Relaxed structures from a DFT study of Be on Al's site next to Hf on Al's site in AlN (P63mc)

They can include metastable forms and reference structures, such as a clean host or a free molecule. Learned potentials proposed many of the starting structures, and made any amorphous part.

A periodic cell (Al148BeHfN150, charge +1, net moment 1 μB), relaxed in r2SCAN:
300
Lattice="15.5355 0 0 -7.7677 13.4541 0 0 0 14.9367" pbc="T T T"
Al 0.031 1.85 0.005
Al 3.114 1.798 0
Al 6.216 1.795 -0.001
Al 1.56 4.498 0.001
Al 4.663 4.484 -0.001
Al 10.864 4.491 0.001
Al -3.107 7.177 -0.001
Al 3.098 7.163 0.001
Al 9.326 7.162 0.002
Al 7.793 9.813 0.004
Al -4.65 9.861 -0.001
Al -6.157 12.559 0.003
Al -3.085 12.559 0
N -0.003 1.795 1.901
N 3.104 1.794 1.9
N 6.214 1.794 1.9
N 9.32 1.796 1.897
N 12.431 1.8 1.896
N -1.553 4.486 1.898
N 1.554 4.485 1.901
N 4.66 4.484 1.899
N 7.765 4.485 1.897
N 10.872 4.486 1.901
N -3.109 7.176 1.899
N 0 7.175 1.898
N 3.106 7.175 1.902
N 6.213 7.176 1.898
N 9.32 7.174 1.901
N -4.662 9.867 1.9
N -1.555 9.868 1.9
N 1.552 9.864 1.896
N 4.661 9.863 1.898
N 7.768 9.867 1.901
N -6.214 12.557 1.899
N -3.108 12.559 1.9
N -0.006 12.559 1.898
N 6.213 12.556 1.972
N 3.109 12.557 2.145
Al 1.557 0.9 2.497
Al 4.661 0.899 2.49
Al 7.765 0.898 2.489
Al 10.871 0.95 2.502
Al 13.98 0.934 2.53
Al 0.001 3.598 2.495
Al 3.108 3.589 2.491
Al 6.213 3.588 2.489
Al 9.315 3.593 2.486
Al 12.428 3.603 2.492
Al -1.554 6.282 2.488
Al 1.551 6.279 2.491
Al 4.659 6.276 2.49
Al 7.767 6.276 2.489
Al 10.875 6.28 2.492
Al -3.106 8.969 2.489
Al -0.005 8.965 2.485
Al 3.098 8.963 2.494
Al 6.216 8.959 2.494
Al 9.328 8.963 2.496
Al 1.503 11.635 2.496
Al 7.803 11.644 2.526
Al -4.652 11.658 2.494
Al -1.559 11.66 2.488
Al 4.677 11.612 2.553
N 1.55 0.896 4.395
N 4.659 0.897 4.389
N 7.766 0.898 4.388
N 10.877 0.903 4.404
N 13.982 0.902 4.411
N -0.001 3.587 4.393
N 3.106 3.588 4.39
N 6.213 3.588 4.388
N 9.32 3.588 4.387
N 12.428 3.587 4.391
N -1.555 6.279 4.387
N 1.552 6.279 4.39
N 4.66 6.278 4.389
N 7.767 6.279 4.388
N 10.874 6.279 4.39
N -3.108 8.97 4.388
N 0 8.969 4.386
N 3.108 8.969 4.392
N 6.214 8.97 4.394
N 9.319 8.97 4.393
N -4.662 11.661 4.392
N -1.555 11.661 4.388
N 1.549 11.658 4.4
N 4.665 11.651 4.43
N 7.772 11.659 4.409
Al 0.005 1.8 4.996
Al 3.109 1.796 4.981
Al 6.211 1.796 4.979
Al 9.311 1.8 4.983
Al 12.43 1.803 4.999
Al -1.554 4.489 4.982
Al 1.555 4.486 4.981
Al 4.66 4.484 4.979
Al 7.765 4.485 4.979
Al 10.872 4.487 4.979
Al -3.108 7.176 4.979
Al -0.002 7.175 4.979
Al 3.106 7.171 4.98
Al 6.214 7.171 4.981
Al 9.32 7.173 4.981
Al 4.659 9.849 5.003
Al -4.659 9.865 4.982
Al -1.555 9.866 4.978
Al 1.551 9.857 4.984
Al 7.769 9.86 4.995
Al -6.207 12.559 4.995
Al -3.107 12.559 4.98
Al -0.01 12.562 4.982
Al 3.101 12.558 4.992
Al 6.223 12.561 5.003
N -0.002 1.794 6.893
N 3.107 1.794 6.879
N 6.213 1.794 6.878
N 9.319 1.795 6.879
N 12.429 1.795 6.893
N -1.555 4.486 6.879
N 1.553 4.485 6.879
N 4.66 4.484 6.878
N 7.767 4.485 6.878
N 10.873 4.485 6.878
N -3.108 7.176 6.878
N -0.002 7.176 6.877
N 3.106 7.174 6.878
N 6.214 7.174 6.879
N 9.319 7.175 6.879
N -4.661 9.866 6.88
N -1.554 9.866 6.877
N 1.552 9.865 6.879
N 4.66 9.864 6.896
N 7.766 9.867 6.892
N -6.216 12.556 6.892
N -3.108 12.558 6.879
N -0.002 12.558 6.878
N 3.107 12.557 6.889
N 6.215 12.558 6.898
Al 1.558 0.899 7.473
Al 4.661 0.897 7.468
Al 7.764 0.898 7.469
Al 10.869 0.9 7.47
Al 13.982 0.898 7.486
Al -0.001 3.594 7.47
Al 3.107 3.589 7.468
Al 6.213 3.588 7.468
Al 9.319 3.59 7.469
Al 12.427 3.595 7.471
Al -1.555 6.281 7.469
Al 1.551 6.279 7.467
Al 4.66 6.277 7.469
Al 7.767 6.277 7.469
Al 10.874 6.279 7.467
Al -3.107 8.969 7.468
Al -0.004 8.968 7.469
Al 3.101 8.964 7.472
Al 6.215 8.962 7.475
Al 9.325 8.966 7.47
Al -4.657 11.658 7.471
Al -1.556 11.659 7.467
Al 1.547 11.658 7.467
Al 4.66 11.66 7.481
Al 7.768 11.66 7.485
N 1.556 0.899 9.37
N 4.66 0.897 9.368
N 7.766 0.897 9.368
N 10.869 0.9 9.365
N 13.98 0.894 9.395
N -0.002 3.593 9.368
N 3.107 3.588 9.368
N 6.213 3.588 9.368
N 9.319 3.588 9.368
N 12.427 3.593 9.368
N -1.555 6.28 9.369
N 1.551 6.279 9.366
N 4.66 6.278 9.368
N 7.766 6.277 9.369
N 10.874 6.279 9.366
N -3.107 8.969 9.368
N -0.003 8.969 9.368
N 3.101 8.967 9.368
N 6.213 8.964 9.371
N 9.323 8.967 9.368
N -4.658 11.659 9.369
N -1.555 11.659 9.366
N 1.547 11.658 9.363
N 4.661 11.661 9.39
N 7.763 11.662 9.395
Al 0.009 1.803 9.95
Al 12.415 1.803 9.949
Al 4.656 9.853 9.947
Al 3.091 12.562 9.942
Al 3.111 1.797 9.958
Al 6.213 1.795 9.957
Al 9.316 1.796 9.958
Al -1.555 4.489 9.958
Al 1.555 4.488 9.955
Al 4.66 4.484 9.957
Al 7.766 4.484 9.959
Al 10.87 4.488 9.956
Al -3.108 7.176 9.957
Al -0.002 7.176 9.957
Al 3.104 7.171 9.955
Al 6.213 7.169 9.96
Al 9.321 7.172 9.956
Al -4.658 9.864 9.957
Al -1.555 9.866 9.957
Al 1.548 9.865 9.956
Al 7.769 9.853 9.952
Al -6.203 12.561 9.952
Al -3.104 12.558 9.957
Al -0.005 12.557 9.954
Al 6.211 12.556 9.979
N 0.012 1.806 11.848
N 12.411 1.805 11.848
N 4.653 9.848 11.846
N 3.085 12.563 11.836
N 3.109 1.796 11.859
N 6.213 1.795 11.857
N 9.319 1.793 11.86
N -1.556 4.486 11.859
N 1.556 4.488 11.854
N 4.661 4.484 11.857
N 7.767 4.483 11.86
N 10.868 4.487 11.855
N -3.109 7.176 11.857
N -0.001 7.177 11.858
N 3.105 7.169 11.854
N 6.213 7.173 11.862
N 9.32 7.171 11.855
N 7.769 9.85 11.851
N -4.661 9.866 11.858
N -1.554 9.868 11.857
N 1.551 9.868 11.857
N -6.201 12.562 11.852
N -3.103 12.559 11.856
N -0.005 12.559 11.853
N 6.206 12.556 11.936
Al 1.56 0.902 12.441
Al 4.663 0.898 12.446
Al 7.763 0.897 12.447
Al 10.866 0.895 12.443
Al 13.979 0.952 12.392
Al 0.004 3.603 12.443
Al 3.108 3.591 12.446
Al 6.213 3.587 12.446
Al 9.319 3.586 12.449
Al 12.419 3.601 12.444
Al -1.555 6.283 12.447
Al 1.551 6.279 12.445
Al 4.658 6.275 12.446
Al 7.768 6.275 12.447
Al 10.874 6.279 12.445
Al -3.104 8.969 12.446
Al -0.003 8.971 12.449
Al 3.094 8.956 12.442
Al 6.21 8.963 12.443
Al 9.329 8.958 12.443
Al 4.602 11.631 12.392
Al 7.808 11.635 12.399
Al -4.646 11.658 12.443
Al -1.552 11.66 12.448
Al 1.537 11.66 12.443
N 1.548 0.896 14.348
N 4.661 0.898 14.347
N 7.764 0.898 14.345
N 13.98 1.04 14.301
N 0.008 3.616 14.344
N 3.106 3.589 14.347
N 6.213 3.587 14.346
N 12.412 3.602 14.345
N -1.554 6.284 14.346
N 1.55 6.28 14.345
N 4.658 6.279 14.347
N 7.766 6.277 14.348
N 10.875 6.277 14.346
N 3.083 8.943 14.341
N 9.337 8.949 14.345
N -3.101 8.969 14.346
N 0.007 8.981 14.348
N 4.462 11.619 14.302
N 7.867 11.598 14.309
N -4.633 11.656 14.345
N -1.537 11.663 14.348
N 10.881 0.813 14.357
N 9.326 3.569 14.351
N 6.2 8.988 14.351
N 1.588 11.696 14.35
Be 3.027 12.553 14.518
Al 9.33 1.758 14.93
Al 12.373 1.823 14.932
Al -1.558 4.494 14.934
Al 7.769 4.476 14.934
Al 0.002 7.184 14.933
Al 6.209 7.172 14.935
Al 4.601 9.836 14.933
Al -1.548 9.87 14.935
Al 1.563 9.896 14.927
Al 0.025 12.563 14.932
Hf 6.159 12.557 14.86

A periodic cell (Al148BeHfN150), relaxed in r2SCAN:
300
Lattice="15.5355 0 0 -7.7677 13.4541 0 0 0 14.9367" pbc="T T T"
Al -0.004 1.793 -0.001
Al 3.102 1.795 -0.001
Al 1.551 4.481 -0.001
N 1.56 9.703 1.849
N -0.139 12.646 1.849
N 3.253 12.642 1.827
N 0.007 1.799 1.9
N 3.102 1.798 1.899
N 6.189 1.823 1.896
N 9.319 1.791 1.903
N 12.456 1.824 1.898
N -1.551 4.485 1.898
N 1.553 4.48 1.899
N 4.658 4.484 1.899
N 7.767 4.487 1.901
N 10.876 4.487 1.901
N -0.012 7.144 1.896
N 3.119 7.14 1.896
N -3.108 7.176 1.901
N 6.215 7.175 1.901
N 9.321 7.176 1.9
N -4.662 9.867 1.901
N -1.549 9.87 1.899
N 4.657 9.867 1.903
N 7.769 9.867 1.901
N -6.213 12.561 1.898
N -3.141 12.564 1.896
N 6.253 12.567 1.898
Hf 1.581 11.677 2.319
Al 1.552 0.898 2.488
Al 4.649 0.905 2.488
Al 10.914 0.94 2.465
Al 13.992 0.904 2.484
Al 7.734 0.96 2.488
Al 0 3.587 2.488
Al 3.106 3.588 2.489
Al 6.208 3.604 2.491
Al 9.322 3.592 2.485
Al 12.435 3.599 2.488
Al -1.562 6.266 2.491
Al 1.554 6.266 2.488
Al 4.67 6.266 2.491
Al 7.769 6.28 2.488
Al 10.872 6.279 2.489
Al -0.028 8.915 2.488
Al 3.144 8.91 2.488
Al -3.113 8.967 2.488
Al 6.218 8.97 2.485
Al 9.32 8.968 2.488
Al -4.677 11.66 2.491
Al -1.616 11.665 2.488
Al 4.717 11.674 2.465
Al 7.78 11.662 2.488
N 1.554 0.897 4.39
N 4.66 0.898 4.39
N 7.764 0.902 4.385
N 10.878 0.903 4.378
N 13.984 0.899 4.388
N 0 3.59 4.39
N 3.107 3.589 4.39
N 6.214 3.591 4.392
N 9.321 3.59 4.387
N 12.429 3.593 4.391
N -1.555 6.279 4.392
N 1.553 6.279 4.39
N 4.662 6.278 4.392
N 7.768 6.28 4.389
N 10.874 6.281 4.39
N -3.106 8.971 4.389
N -0.001 8.967 4.385
N 3.108 8.965 4.385
N 6.215 8.97 4.387
N 9.322 8.969 4.39
N -4.662 11.66 4.392
N -1.557 11.662 4.385
N 1.556 11.663 4.402
N 4.666 11.662 4.378
N 7.772 11.659 4.391
Al 0.001 1.795 4.979
Al 3.105 1.795 4.98
Al 6.209 1.8 4.985
Al 9.325 1.797 4.975
Al 12.433 1.799 4.976
Al -1.554 4.485 4.982
Al 1.553 4.484 4.98
Al 4.66 4.485 4.983
Al 7.769 4.487 4.98
Al 10.875 4.487 4.979
Al -3.109 7.176 4.98
Al -0.001 7.17 4.984
Al 3.109 7.17 4.985
Al 6.216 7.177 4.98
Al 9.321 7.176 4.98
Al 1.555 9.846 4.991
Al -4.662 9.866 4.98
Al -1.555 9.866 4.982
Al 4.664 9.869 4.975
Al 7.768 9.867 4.979
Al -6.215 12.559 4.982
Al -3.114 12.56 4.984
Al -0.018 12.57 4.991
Al 3.133 12.573 4.985
Al 6.22 12.56 4.976
N -0.001 1.795 6.879
N 3.107 1.794 6.879
N 6.215 1.794 6.883
N 9.321 1.792 6.876
N 12.428 1.794 6.876
N -1.554 4.486 6.881
N 1.553 4.486 6.879
N 4.66 4.485 6.882
N 7.768 4.485 6.88
N 10.874 4.485 6.879
N -3.108 7.177 6.88
N 0 7.178 6.883
N 3.107 7.178 6.883
N 6.214 7.177 6.88
N 9.321 7.176 6.88
N -4.661 9.867 6.88
N -1.551 9.869 6.882
N 1.553 9.866 6.881
N 4.658 9.868 6.876
N 7.767 9.867 6.879
N -6.214 12.558 6.881
N -3.106 12.557 6.883
N -0.001 12.559 6.881
N 3.108 12.559 6.876
N 6.213 12.558 6.876
Al 1.552 0.898 7.47
Al 4.659 0.898 7.472
Al 7.77 0.899 7.479
Al 10.876 0.899 7.472
Al 13.981 0.897 7.47
Al -0.001 3.588 7.47
Al 3.106 3.588 7.47
Al 6.215 3.59 7.471
Al 9.321 3.587 7.47
Al 12.427 3.587 7.47
Al -1.555 6.278 7.471
Al 1.553 6.278 7.471
Al 4.662 6.28 7.471
Al 7.768 6.279 7.47
Al 10.874 6.278 7.47
Al -3.108 8.97 7.47
Al 0.001 8.97 7.48
Al 3.109 8.972 7.479
Al 6.213 8.971 7.47
Al 9.32 8.97 7.47
Al -4.663 11.66 7.471
Al -1.553 11.662 7.48
Al 1.555 11.662 7.473
Al 4.662 11.662 7.472
Al 7.766 11.661 7.47
N 1.552 0.897 9.369
N 4.659 0.898 9.369
N 7.77 0.893 9.379
N 10.874 0.894 9.367
N 13.979 0.896 9.368
N -0.001 3.588 9.369
N 3.106 3.588 9.369
N 6.215 3.588 9.369
N 9.321 3.585 9.369
N 12.426 3.585 9.369
N -1.555 6.279 9.37
N 1.553 6.278 9.369
N 4.66 6.28 9.369
N 7.767 6.279 9.37
N 10.873 6.278 9.369
N -3.108 8.97 9.369
N 0.004 8.973 9.379
N 3.104 8.974 9.379
N 6.211 8.972 9.369
N 9.319 8.97 9.369
N -4.662 11.661 9.37
N -1.55 11.663 9.379
N 1.552 11.66 9.369
N 4.657 11.662 9.367
N 7.764 11.661 9.369
Al -0.004 1.793 9.959
Al 3.105 1.794 9.959
Al 6.213 1.794 9.958
Al 9.327 1.792 9.967
Al 12.424 1.79 9.966
Al -1.556 4.482 9.959
Al 1.552 4.484 9.959
Al 4.66 4.485 9.957
Al 7.769 4.484 9.96
Al 10.874 4.483 9.96
Al -3.109 7.175 9.959
Al -0.001 7.174 9.959
Al 3.106 7.176 9.958
Al 6.214 7.178 9.96
Al 9.32 7.176 9.96
Al -4.663 9.866 9.959
Al -1.556 9.866 9.961
Al 1.555 9.877 9.981
Al 4.661 9.874 9.967
Al 7.765 9.868 9.96
Al -6.219 12.558 9.959
Al -3.11 12.559 9.959
Al 0.009 12.554 9.981
Al 3.104 12.556 9.972
Al 6.208 12.557 9.966
N -0.002 1.794 11.857
N 3.105 1.794 11.858
N 6.21 1.796 11.855
N 9.328 1.791 11.862
N 12.423 1.788 11.861
N -1.557 4.482 11.857
N 1.552 4.484 11.858
N 4.659 4.485 11.856
N 7.769 4.484 11.86
N 10.874 4.484 11.859
N -3.11 7.175 11.858
N -0.002 7.173 11.857
N 3.106 7.173 11.855
N 6.214 7.179 11.86
N 9.32 7.176 11.859
N -4.664 9.866 11.858
N -1.559 9.864 11.857
N 1.554 9.88 11.891
N 4.661 9.875 11.862
N 7.766 9.867 11.859
N -6.219 12.557 11.857
N -3.111 12.559 11.857
N 0.011 12.552 11.891
N 3.098 12.553 11.861
N 6.206 12.557 11.861
Al 1.549 0.897 12.447
Al 4.658 0.899 12.446
Al 7.769 0.908 12.442
Al -0.003 3.586 12.447
Al 3.106 3.588 12.446
Al 6.214 3.59 12.445
Al -1.558 6.274 12.446
Al 1.553 6.277 12.446
Al 4.662 6.278 12.445
Al 7.767 6.279 12.449
Al 10.872 6.276 12.448
Al -3.112 8.967 12.448
Al -0.006 8.966 12.441
Al 3.117 8.967 12.442
Al 9.317 8.97 12.448
Al -4.667 11.661 12.446
Al -1.56 11.658 12.441
Al 10.877 0.877 12.488
Al 13.978 0.896 12.452
Al 9.324 3.582 12.453
Al 12.425 3.58 12.45
Al 6.21 8.976 12.453
Al 1.578 11.675 12.533
Al 4.644 11.673 12.488
Al 7.758 11.662 12.45
N 1.552 0.898 14.347
N 4.657 0.899 14.347
N 7.758 0.919 14.335
N 13.986 0.9 14.348
N -0.001 3.588 14.347
N 3.106 3.588 14.346
N 6.212 3.594 14.343
N 12.425 3.579 14.347
N -1.56 6.272 14.345
N 1.553 6.276 14.347
N 4.664 6.275 14.343
N 7.766 6.279 14.349
N 10.872 6.276 14.349
N -3.112 8.968 14.349
N -0.013 8.956 14.338
N 3.12 8.951 14.335
N 9.316 8.97 14.349
N -4.671 11.66 14.345
N -1.572 11.657 14.338
N 7.757 11.663 14.347
N 10.88 0.847 14.368
N 9.323 3.577 14.353
N 6.205 8.977 14.353
N 4.619 11.691 14.368
N 1.578 11.675 14.473
Al 6.207 1.805 14.931
Al 9.346 1.761 14.927
Al 12.413 1.767 14.929
Al -1.56 4.475 14.933
Al 4.66 4.485 14.934
Al 7.771 4.48 14.934
Al 10.875 4.477 14.934
Al -3.111 7.171 14.935
Al -0.006 7.162 14.931
Al 3.113 7.165 14.931
Al 6.211 7.182 14.934
Al 9.319 7.175 14.935
Al 1.564 9.831 14.874
Al -4.667 9.867 14.935
Al -1.557 9.865 14.927
Al 4.644 9.906 14.927
Al 7.76 9.872 14.934
Al -6.227 12.558 14.933
Al -3.122 12.56 14.931
Al -0.027 12.585 14.874
Be 3.186 12.603 14.922
Al 6.182 12.559 14.929

A periodic cell (Al148BeHfN150, charge -1, net moment 1 μB), relaxed in r2SCAN:
300
Lattice="15.5355 0 0 -7.7677 13.4541 0 0 0 14.9367" pbc="T T T"
Al -0.006 1.792 0.003
Al 3.108 1.794 0.003
Al 6.224 1.797 0.013
Al 12.4 1.761 0.01
Al -1.562 4.474 0.001
Al 1.552 4.483 0.003
Al 4.664 4.483 0.002
Al -3.11 7.171 0
Al -0.006 7.167 0.001
Al 3.112 7.171 0.001
Al 6.211 7.182 0
Al 9.319 7.175 -0.001
Al -6.226 12.558 -0.001
N 3.322 12.646 1.743
N -0.208 12.639 1.771
N 0.003 1.798 1.903
N 3.109 1.796 1.902
N 6.222 1.808 1.913
N 9.32 1.838 1.865
N 12.428 1.812 1.914
N -1.555 4.481 1.902
N 1.554 4.48 1.903
N 4.664 4.479 1.902
N 7.765 4.497 1.9
N 10.877 4.497 1.9
N -0.016 7.144 1.9
N 3.122 7.142 1.9
N -3.109 7.175 1.902
N 6.215 7.176 1.902
N 9.321 7.178 1.9
N 1.554 9.715 1.885
N -4.664 9.865 1.901
N -1.556 9.861 1.897
N 4.66 9.862 1.902
N 7.77 9.866 1.901
N -6.213 12.56 1.899
N -3.152 12.56 1.894
N 6.265 12.565 1.897
Hf 1.588 11.806 2.279
Al 1.554 0.898 2.487
Al 4.671 0.902 2.486
Al 7.81 0.9 2.514
Al 10.848 0.895 2.492
Al 13.975 0.902 2.483
Al -0.002 3.587 2.489
Al 3.11 3.587 2.49
Al 6.22 3.588 2.493
Al 9.322 3.6 2.478
Al 12.425 3.587 2.49
Al -1.563 6.265 2.491
Al 1.554 6.273 2.488
Al 4.671 6.266 2.492
Al 7.768 6.282 2.489
Al 10.873 6.281 2.49
Al -0.013 8.929 2.495
Al 3.124 8.927 2.495
Al -3.111 8.966 2.488
Al 6.214 8.97 2.485
Al 9.319 8.969 2.488
Al -4.677 11.66 2.491
Al -1.616 11.661 2.474
Al 4.72 11.672 2.454
Al 7.782 11.662 2.489
N 1.555 0.897 4.39
N 4.66 0.898 4.392
N 7.755 0.915 4.421
N 10.89 0.915 4.413
N 13.987 0.9 4.39
N 0.001 3.589 4.392
N 3.108 3.588 4.392
N 6.213 3.595 4.396
N 9.322 3.592 4.386
N 12.431 3.597 4.394
N -1.556 6.277 4.393
N 1.554 6.276 4.393
N 4.665 6.276 4.394
N 7.769 6.282 4.391
N 10.874 6.283 4.392
N -3.106 8.972 4.39
N -0.006 8.957 4.395
N 3.115 8.954 4.394
N 6.216 8.971 4.389
N 9.322 8.97 4.39
N 1.563 11.629 4.44
N -4.66 11.66 4.393
N -1.55 11.664 4.377
N 4.663 11.666 4.371
N 7.773 11.66 4.392
Al 0.001 1.794 4.977
Al 3.107 1.793 4.977
Al 6.209 1.802 4.987
Al 9.326 1.794 4.981
Al 12.437 1.802 4.981
Al -1.554 4.485 4.982
Al 1.554 4.483 4.98
Al 4.662 4.485 4.982
Al 7.77 4.486 4.978
Al 10.875 4.485 4.977
Al -3.107 7.177 4.98
Al -0.002 7.169 4.984
Al 3.111 7.168 4.984
Al 6.215 7.178 4.979
Al 9.321 7.177 4.979
Al 1.558 9.844 4.983
Al -4.66 9.867 4.979
Al -1.549 9.87 4.977
Al 4.659 9.873 4.97
Al 7.768 9.868 4.978
Al -6.214 12.559 4.981
Al -3.103 12.56 4.978
Al 0.015 12.566 4.975
Al 3.108 12.569 4.977
Al 6.214 12.56 4.971
N 0.003 1.795 6.879
N 3.106 1.794 6.879
N 6.209 1.798 6.89
N 9.322 1.797 6.885
N 12.436 1.799 6.884
N -1.552 4.486 6.882
N 1.554 4.484 6.881
N 4.66 4.486 6.882
N 7.768 4.487 6.88
N 10.875 4.487 6.879
N -3.107 7.176 6.88
N -0.001 7.172 6.885
N 3.108 7.173 6.885
N 6.214 7.177 6.88
N 9.321 7.177 6.88
N -4.661 9.866 6.879
N -1.552 9.868 6.881
N 1.554 9.852 6.887
N 4.66 9.868 6.876
N 7.768 9.867 6.879
N -6.214 12.558 6.881
N -3.105 12.556 6.88
N -0.002 12.557 6.88
N 3.113 12.558 6.88
N 6.215 12.558 6.874
Al 1.553 0.898 7.469
Al 4.659 0.898 7.469
Al 7.768 0.896 7.468
Al 10.879 0.898 7.464
Al 13.983 0.897 7.468
Al 0 3.587 7.47
Al 3.107 3.587 7.47
Al 6.214 3.591 7.47
Al 9.322 3.588 7.469
Al 12.429 3.588 7.47
Al -1.554 6.278 7.471
Al 1.554 6.277 7.472
Al 4.662 6.279 7.471
Al 7.768 6.28 7.469
Al 10.875 6.279 7.468
Al -3.106 8.97 7.467
Al 0.003 8.968 7.475
Al 3.108 8.969 7.475
Al 6.212 8.972 7.467
Al 9.32 8.97 7.469
Al -4.661 11.66 7.467
Al -1.549 11.663 7.473
Al 1.556 11.656 7.456
Al 4.661 11.662 7.468
Al 7.766 11.662 7.467
N 1.553 0.898 9.369
N 4.657 0.898 9.366
N 7.768 0.893 9.372
N 10.877 0.895 9.361
N 13.983 0.896 9.366
N 0 3.587 9.37
N 3.107 3.588 9.37
N 6.214 3.591 9.368
N 9.321 3.59 9.367
N 12.428 3.588 9.368
N -1.554 6.278 9.371
N 1.554 6.277 9.371
N 4.661 6.279 9.371
N 7.767 6.281 9.369
N 10.874 6.28 9.368
N -3.109 8.969 9.366
N 0.003 8.969 9.376
N 3.106 8.971 9.376
N 6.213 8.971 9.367
N 9.32 8.97 9.368
N -4.663 11.66 9.366
N -1.552 11.661 9.376
N 1.553 11.658 9.359
N 4.66 11.661 9.365
N 7.766 11.661 9.366
Al -0.003 1.792 9.961
Al 3.106 1.794 9.961
Al 6.213 1.794 9.951
Al 9.328 1.792 9.955
Al 12.426 1.79 9.96
Al -1.556 4.482 9.961
Al 1.553 4.484 9.961
Al 4.661 4.485 9.96
Al 7.768 4.485 9.958
Al 10.876 4.484 9.959
Al -3.108 7.175 9.959
Al 0 7.175 9.961
Al 3.107 7.177 9.961
Al 6.214 7.179 9.96
Al 9.32 7.176 9.959
Al -4.662 9.866 9.957
Al -1.554 9.864 9.955
Al 1.555 9.877 9.974
Al 4.661 9.872 9.964
Al 7.765 9.868 9.959
Al -6.218 12.558 9.958
Al -3.11 12.559 9.954
Al 0.011 12.553 9.971
Al 3.103 12.555 9.962
Al 6.209 12.558 9.962
N 6.208 1.798 11.845
N 9.329 1.795 11.847
N -1.558 9.858 11.849
N -3.115 12.561 11.848
N 3.099 12.552 11.85
N -0.001 1.794 11.859
N 3.105 1.794 11.86
N 12.427 1.79 11.853
N -1.556 4.482 11.859
N 1.553 4.484 11.86
N 4.66 4.485 11.858
N 7.767 4.486 11.856
N 10.877 4.486 11.855
N -3.109 7.174 11.857
N -0.001 7.173 11.859
N 3.106 7.174 11.858
N 6.214 7.179 11.859
N 9.32 7.176 11.858
N -4.663 9.866 11.856
N 1.554 9.88 11.882
N 4.66 9.871 11.857
N 7.765 9.867 11.857
N -6.219 12.558 11.856
N 0.01 12.551 11.88
N 6.21 12.56 11.855
Al 4.663 0.899 12.448
Al 7.771 0.91 12.428
Al 6.215 3.587 12.448
Al 9.324 3.584 12.444
Al -1.556 6.275 12.449
Al 4.661 6.279 12.448
Al 7.766 6.279 12.449
Al 10.873 6.275 12.449
Al -3.11 8.967 12.447
Al -0.002 8.97 12.446
Al 3.112 8.971 12.448
Al 9.317 8.971 12.448
Al -4.666 11.661 12.445
Al -1.564 11.654 12.425
Al 7.758 11.663 12.45
Al 1.55 0.897 12.45
Al 10.877 0.879 12.475
Al 13.975 0.896 12.454
Al -0.002 3.586 12.451
Al 3.107 3.588 12.45
Al 12.425 3.577 12.453
Al 1.553 6.279 12.451
Al 6.208 8.976 12.454
Al 1.579 11.674 12.534
Al 4.647 11.672 12.476
N 1.554 0.899 14.349
N 4.663 0.899 14.349
N 7.76 0.923 14.309
N 10.88 0.855 14.343
N 0 3.588 14.349
N 3.108 3.588 14.349
N 6.214 3.59 14.346
N 9.323 3.588 14.336
N 12.425 3.577 14.35
N -1.559 6.271 14.346
N 1.553 6.276 14.35
N 4.663 6.275 14.346
N 7.765 6.28 14.348
N 10.872 6.277 14.347
N -3.114 8.965 14.347
N -0.01 8.959 14.341
N 3.115 8.956 14.34
N 9.316 8.97 14.347
N -1.59 11.646 14.308
N -4.673 11.659 14.342
N 4.636 11.684 14.344
N 7.761 11.663 14.345
N 13.983 0.902 14.351
N 6.205 8.976 14.351
N 1.571 11.678 14.463
Al -0.046 12.582 14.842
Al 9.347 1.768 14.912
Al 7.773 4.48 14.934
Al 10.874 4.476 14.935
Al 1.561 9.844 14.92
Al -4.666 9.867 14.934
Al -1.556 9.866 14.928
Al 4.641 9.908 14.928
Al 7.759 9.872 14.935
Al -3.121 12.557 14.93
Be 3.216 12.612 14.915
Al 6.183 12.557 14.93
